Computed values

At the r²SCAN level, tetragonal Zr8Rh2FeNi (P4212, No. 90) shows a density of states within about 0.4 eV of the Fermi level of 1.117 states/eV per atom.